DFT results

Fe2Ni in Pnma, #62, (100)-oriented surface, 10.0 Å thick layer
functional: DFT (r2SCAN)
work function: 4.01 eV

TiAuAl, (11-20) film, about 11 Å thick, with Sn for the outermost Al
functional: DFT (PBEsol)
density of states within about 0.2 eV of the Fermi level: 0.832 states/eV per atom
spin polarisation near the Fermi level: -3.56 %
largest spin moment on one atom: 0.397 μB

Ba2Ga3Sn in Pmm2, Zn substituting for Sn, 1 in 4
functional: r2SCAN+SOC
remark: doubtful: it includes the strain energy of another functional's geometry
substitution energy: 0.98 eV

antiperovskite Sr3GeO in Pnma, #62
functional: BEEF-vdW
remark: doubtful: it includes the strain energy of another functional's geometry
formation energy: -1.46 eV per atom

Fr2SnI4 in I4/mmm
functional: HISS
computed band gap: 1.69 eV

Ag2Al in P4/nmm, (100) surface, 5.7 Å film
functional: WC
density of states within about 0.2 eV of the Fermi level: 0.324 states/eV per atom

Sm3YRh4 in Im-3m, #229
functional: PET-OMat-S (machine-learned potential)
volume: 21.2 Å³ per atom

Cd2ZnS2Se in P3m1, #156, neutral fluorine in an interstitial position, 24-atom supercell, referenced to the pure elements
functional: SevenNet-l3i5 (machine-learned potential)
formation energy: -2.21 eV

Cs2NiBr5 in I4mm, #107
functional: HISS
electron effective mass: 1.65 electron masses

TaRu2Ge in I4/mmm, #139
functional: PET-OMAD-S (machine-learned potential)
remark: without LO-TO splitting
highest zone-center phonon: 226 cm⁻¹

BaMgPF in P4/nmm, #129, (100)-oriented surface, 8.6 Å thick layer
functional: HISS+SOC
electron affinity: 2.04 eV

Zr4GaPN2 in P-6m2, #187
functional: DFT (r2SCAN)
lattice constant a: 3.345 Å
lattice constant c: 12.95 Å
density: 6.531 g/cm³
mean distance to the nearest neighbour: 2.413 Å
shortest distance between two atoms: 2.277 Å

Rb2HOBr in P21/m, #11, (010)-oriented surface, 11.0 Å thick layer
functional: r2SCAN+rVV10
ionization energy: 4.62 eV

CaHf4S8 in R-3m, #166, neutral vacant sulfur site (3-fold site), 26-atom supercell, referenced to the pure elements
functional: DFT (r2SCAN)
formation energy: 4.50 eV

Y8C4Bi in C2/m, #12, neutral yttrium self-interstitial, calculated in a cell of 26 atoms
functional: hybrid DFT (HSE06)
density of states within about 0.4 eV of the Fermi level: 0.577 states/eV per atom

hexagonal ZrO in P-62m, La substituting for Zr (6-fold site), 1 in 18
functional: r2SCAN+SOC
density of states within about 0.4 eV of the Fermi level: 0.156 states/eV per atom

ErPd2In in Fm-3m, #225, neutral vacant palladium site, 32-atom supercell, referenced to the pure elements
functional: DFT (PBEsol)
remark: doubtful: the run may have ended in a false, metastable or unconverged electronic or spin state
formation energy: 1.39 eV

PbAl2ZrO6 in R3, #146, neutral antisite zirconium on the lead sublattice, calculated in a cell of 70 atoms
functional: DFT (r2SCAN)
net spin moment of the cell: 2 μB
largest spin moment on one atom: 0.548 μB

CdZn2SeTe2 in C222, #21, neutral antisite selenium on the tellurium sublattice, 24-atom supercell, referenced to the pure elements
functional: r2SCAN+SOC
remark: doubtful: it includes the strain energy of another functional's geometry
formation energy: -0.47 eV

CoPt3 in Pm-3m, #221, zinc replacing cobalt, site fraction 1/8
functional: DFT (r2SCAN)
remark: doubtful
substitution energy: -0.86 eV

KAgF5 in C2/m, #12, (100)-oriented surface, 8.5 Å thick layer
functional: mBEEF
remark: doubtful: it includes the strain energy of another functional's geometry
surface energy: 0.16 J/m²

TiRhCoIn in I-4m2
functional: DFT (r2SCAN)
density of states within about 0.4 eV of the Fermi level: 0.359 states/eV per atom
largest spin moment on one atom: 1.487 μB

YSc4InN6 in P3m1, #156, cadmium replacing scandium (site 3 of 4), site fraction 1/12
functional: DFT (r2SCAN)
lattice constant a: 3.272 Å
lattice constant c: 15.84 Å
mean distance from the doped site to its 6 nearest neighbours: 2.423 Å
change in volume per atom: 0.990 %

Ca2SnO4 in Imma, #74
functional: DFT (r2SCAN)
lattice constant a: 6.476 Å
lattice constant b: 6.646 Å
lattice constant c: 9.519 Å